(11-20)-oriented PbSnTe2 surface (space group R3m, #160), 6.6 Å film | vdW-DF2 | EA 4.22 eV